Calculated properties

[r2SCAN-D4/SMD//B3LYP-D4 with no outer waters] aqueous conversion of [RuO(OH)4] (distorted square pyramidal, singlet) to [RuO2(OH)2(H2O)] (trigonal bipyramidal, triplet), equation balanced using liquid H2O (remark: not checked against measurements): change in standard Gibbs free energy at 25 °C = 25.8 kJ mol⁻¹
[PBE0-D3(BJ)/SMD//B3LYP-D4 with no outer waters] aqueous conversion of [Sc(NH2OH)(H2O)6]³⁺ (capped octahedral, singlet, ligand bound by 1 O on N, protonated at amine N) to [Sc(NH2OH)(H2O)5]³⁺ (octahedral, singlet, ligand bound by 1 O on N, protonated at amine N), balanced by liquid water; ligand, in any protonation state: hydroxylamine (remark: not checked against measurements): change in standard Gibbs free energy at 25 °C = -5.1 kJ mol⁻¹
[PBE0-D3(BJ)/SMD//B3LYP-D4 with no outer waters] the aqueous conversion of [Mn(C3H4N2)(OH)(H2O)4]⁺ (octahedral, sextet, ligand bound by 1 ring N, protonated at ring N) to [Mn(C3H4N2)(OH)(H2O)3]⁺ (trigonal bipyramidal, sextet, ligand bound by 1 ring N, protonated at ring N), balanced by liquid water; ligand, in any protonation state: pyrazole (remark: not checked against measurements): change in standard Gibbs free energy at 25 °C = 0.9 kJ mol⁻¹
[r2SCAN-D4/SMD//B3LYP-D4 with no outer waters] aqueous conversion of [Zn(NCS)(H2O)5]⁺ (octahedral, singlet, ligand bound by 1 N) to [Zn(NCS)(H2O)4]⁺ (trigonal bipyramidal, singlet, ligand bound by 1 N), balanced by liquid water; ligand, in any protonation state: thiocyanate (remark: not checked against measurements): change in standard Gibbs free energy at 25 °C = 4.6 kJ mol⁻¹
[ωB97M-V/SMD//B3LYP-D4 with 12 explicit outer waters and a learned potential's vibrations] coordination change from octahedral [Y(OH)₄(H₂O)₂]⁻ to trigonal bipyramidal [Y(OH)₄(H₂O)]⁻ in aqueous medium (spin multiplicity 1 for both), equation balanced using liquid H2O (remark: not checked against measurements; unsure by about 10 kJ/mol): change in standard Gibbs free energy at 25 °C = 23.0 kJ mol⁻¹
[LC-ωPBE-D3(BJ)/SMD//B3LYP-D4 with no outer waters] the aqueous conversion of [WO(C3H4O3)(OH)2(H2O)] (distorted octahedral, singlet, ligand bound by 1 alcohol O and 1 carboxyl O) to [WO2(C3H5O3)(OH)(H2O)] (octahedral, singlet, ligand bound by 1 alcohol OH and 1 carboxyl O, protonated at coordinated alcohol O), balanced by liquid water; ligand, in any protonation state: L-lactate (remark: not checked against measurements): change in standard Gibbs free energy at 25 °C = 12.1 kJ mol⁻¹
[PBE0-D3(BJ)/SMD//B3LYP-D4 with no outer waters] aqueous conversion of [Bi(C6H5O7)(H2O)4] (distorted capped trigonal prismatic, singlet, ligand bound by 1 alcohol O and 2 carboxyl O, protonated at carboxyl O) to [Bi(C6H5O7)(H2O)3] (octahedral, singlet, ligand bound by 1 alcohol O and 2 carboxyl O, protonated at carboxyl O), balanced by liquid water; ligand, in any protonation state: citrate (remark: not checked against measurements): change in standard Gibbs free energy at 25 °C = -8.4 kJ mol⁻¹
[ωB97M-V/SMD//B3LYP-D4 with no outer waters] aqueous conversion of [Ti(C3H6NO3)(OH)3(H2O)] (distorted octahedral, singlet, ligand bound by 1 amine N and 1 carboxyl O, protonated at alcohol O) to [Ti(C3H5NO3)(OH)2(H2O)] (octahedral, singlet, ligand bound by 1 alcohol O, 1 amine N and 1 carboxyl O), balanced by liquid water; ligand, in any protonation state: L-serinate (remark: not checked against measurements): change in standard Gibbs free energy at 25 °C = 1.5 kJ mol⁻¹
[LC-ωPBE-D3(BJ)/SMD//B3LYP-D4 with no outer waters] aqueous conversion of [Ce(NH3)(H2O)8]⁴⁺ (tricapped trigonal prismatic, singlet) to [Ce(NH3)(H2O)7]⁴⁺ (square antiprismatic, singlet), equation balanced using liquid H2O (remark: not checked against measurements): change in standard Gibbs free energy at 25 °C = -2.6 kJ mol⁻¹
[LC-ωPBE-D3(BJ)/SMD//B3LYP-D4 with no outer waters] aqueous conversion of [Ge(C2H4NO2)(OH)3(H2O)] (distorted octahedral, singlet, ligand bound by 1 amine N and 1 carboxyl O) to [Ge(C2H4NO2)(OH)3] (trigonal bipyramidal, singlet, ligand bound by 1 amine N and 1 carboxyl O), balanced by liquid water; ligand, in any protonation state: glycinate (remark: not checked against measurements): change in standard Gibbs free energy at 25 °C = -17.7 kJ mol⁻¹
[PBE0-D3(BJ)/SMD//B3LYP-D4 with no outer waters] aqueous conversion of [NbO(C2H3O2)(OH)3(H2O)]⁻ (distorted octahedral, singlet, ligand bound by 1 carboxyl O) to [NbO(C2H3O2)(OH)3]⁻ (octahedral, singlet, ligand bound by 2 carboxyl O), balanced by liquid water; ligand, in any protonation state: acetate (remark: not checked against measurements): change in standard Gibbs free energy at 25 °C = -2.7 kJ mol⁻¹
[LC-ωPBE-D3(BJ)/SMD//B3LYP-D4 with no outer waters] aqueous conversion of [In(C10H8N2)(H2O)4]³⁺ (octahedral, singlet, ligand bound by 2 ring N) to [In(C10H8N2)(H2O)5]³⁺ (capped trigonal prismatic, singlet, ligand bound by 2 ring N), balanced by liquid water; ligand, in any protonation state: 2,2′-bipyridine (remark: not checked against measurements): change in standard Gibbs free energy at 25 °C = 22.4 kJ mol⁻¹